Formula	Space group	Case	measured	Functional	Remark	Result
mitrofanovite Pt3Te4	R-3m, #166	platinum-site titanium (Ti_Pt) (next to 6 Te), 1 in 12	-	PET-OMat-S (machine-learned potential)	-	substitution energy 0.08 eV
rock-salt ZnO	Fm-3m, #225	zinc-site zirconium (Zr_Zn), 1 in 27	undoped ZnO (hexagonal): band gap 3.2 eV (300 K, direct)	DFT-HSE06	-	computed widest gap near the Fermi level 2.304 eV; computed gap between filled and empty levels 0.000 eV
TiMo3S7Se	Pm, #6	neutral sulfur vacancy (V_S) (site 4 of 7), 24-atom cell, from the pure elements	-	DFT-r2SCAN	doubtful: it includes the strain energy of another functional's geometry	formation energy 1.69 eV
TiNbMoAl5	P4/mmm	neutral Al vacancy (next to 6 Al, 2 Mo, 2 Nb and 2 Ti), 32-atom cell, from the pure elements	-	DFT-r2SCAN	-	formation energy 2.11 eV